DFT results

## Cd2GeSn3Se6 (space group C2/m)
rev-vdW-DF2 results
remark: doubtful: the cell and its end members may not have kept one structure
enthalpy of mixing ΔH_mix from the P4/mmm end members CdSnSe₂ and GeSnSe₂: 5.289 meV/atom

## CdGe2Sn3Se6 (space group C2/m)
PET-OMAD-S (machine-learned potential) results
remark: doubtful: the cell and its end members may not have kept one structure
enthalpy of mixing ΔH_mix from the P4/mmm end members CdSnSe₂ and GeSnSe₂: 0.004 meV/atom